Simulation summary

Crystal & Space group & System & Functional & Remark & Result \\
\hline
cubic HfRuRhIn & No. 216 & - & hybrid DFT (HSE06) & - & electronic DOS in a window of about ±0.4 eV centered on the Fermi energy 0.114 states/eV per atom \\
CuRhSiS4 & Imma & - & BLYP & - & calculated largest energy gap near the Fermi level 1.022 eV; calculated HOMO-LUMO gap 1.022 eV \\
monoclinic Ga$_{7}$P$_{4}$As$_{3}$ & No. 8 & neutral gallium vacancy (site 6 of 7), 42 atoms/cell & DFT (PBEsol) & doubtful: the moment doesn't fit the electron count, so bands are partly filled on this k-mesh & net spin magnetization integrated over the cell 0.609 μ_B; largest single-site spin moment (m$_{max}$) 0.120 μ_B \\
rhombohedral In$_{3}$Se$_{4}$ & No. 166 & aluminum at the indium position (3-fold site), 1-in-12 replacement & rVV10 & - & ΔE$_{sub}$ -0.45 eV \\
rhombohedral Ge$_{2}$Bi$_{2}$STe$_{4}$ & No. 160 & neutral sulfur on the tellurium site (next to 3 Bi), 36-atom supercell, referenced to the pure elements & rVV10 & - & formation enthalpy -0.27 eV \\
IrPt2B2 & C2/m & (100) surface, 12.1 Å film & DFT (r2SCAN) & - & calculated band-gap energy 0.00 eV \\
LaAu2AgAl2 & P-3m1 & (10-10) surface, 11.5 Å film & DFT (LDA) & - & work function Φ 4.53 eV \\
Nb2AsP & C2 & C substituting for As (site 1 of 3), 12.5% C & hybrid DFT (HSE06) & - & calculated HOMO-LUMO gap 0.000 eV \\
Ga4SnSb2Te & I-42m & As substituting for Te, 1 in 4 & SG4 & doubtful: it includes the strain energy of another functional's geometry & ΔE$_{sub}$ 0.23 eV \\
cubic Mg$_{6}$Bi$_{2}$N & No. 225 & - & MACE-MPA-0 (machine-learned potential) & - & mean atomic volume 20.8 Å³ per atom \\
KHfTe2 & R3m & - & DFT (r2SCAN) & - & unit-cell edge length a 4.134 Å; unit-cell parameter c 25.26 Å; density 6.300 g/cm³; mean nearest-neighbor separation 3.054 Å; average distance from K to its 6 nearest neighbors 3.469 Å \\
LiCaCoH6 & F-43m & (110) surface, 4.7 Å film & LAK & doubtful: it includes the strain energy of another functional's geometry & surface energy per unit area 0.60 J m-2 \\
tetragonal SrPdSi$_{3}$ & No. 107 & arsenic at the silicon position (5-fold site), 1-in-27 replacement & DFT (r2SCAN) & - & unit-cell edge length a 4.313 Å; mean dopant–neighbour distance over the 5 closest atoms 2.654 Å; lattice volume change on a per-atom basis 0.487 % \\
cubic HoCu2In & Fm-3m, No. 225 & (1 1 0)-oriented surface, 9.2 Å film & DFT (PBEsol) & - & magnetic moment per atom 0.92 μ_B/atom \\
RaTe & - & (110) film, about 13 Å thick & hybrid DFT (HSE06) & - & calculated E$_{g}$^dir 2.042 eV \\
TaNiGa & P-6m2 & (11-20) surface, 8.2 Å film & optPBE-vdW & - & work function Φ 4.84 eV \\
cubic Fe$_{3}$Al & No. 225 & zirconium at the aluminum position, 1-in-8 replacement & DFT (r2SCAN) & - & ΔE$_{sub}$ 0.92 eV \\
tetragonal Pt$_{2}$AgZn$_{2}$(100) surface & No. 127 & 11.0 Å thick film & r²SCAN+SOC & doubtful: the k-mesh, or the interpolation on it, may be too coarse & work function Φ 4.69 eV \\
tetragonal Hf$_{2}$NiZnN & No. 129 & - & PBEsol+DMFT & - & calculated band-gap energy 0.00 eV \\
tetragonal Fe$_{2}$HfF$_{8}$(110) surface & No. 121 & 3.5 Å thick film & DFT (PBEsol) & doubtful: the cell isn't fully relaxed & CBM depth below vacuum 5.78 eV \\
cubic Mn$_{2}$FeAs & No. 216 & - & DFT (PBEsol) & - & mean atomic volume 11.2 Å³ per atom \\
SnS & Amm2 & Al substituting for Sn (4-fold site), 16.7% Al & optB88-vdW & doubtful: the cells may differ in a second way, such as a distortion that only some of them made, so their differences needn't come from the stated change & electronic DOS in a window of about ±0.4 eV centered on the Fermi energy 0.212 states/eV per atom \\
rhombohedral Fe$_{3}$Ni(0001) surface & No. 166 & 4.0 Å thick film & DFT (LDA) & doubtful: it includes the strain energy of another functional's geometry & surface energy per unit area 3.41 J m-2 \\
trigonal MgZn$_{5}$S$_{5}$Se & No. 156 & neutral selenium on the sulfur site (site 5 of 5), 48 atoms/cell & optPBE-vdW & - & calculated largest energy gap near the Fermi level 1.502 eV; calculated HOMO-LUMO gap 1.502 eV \\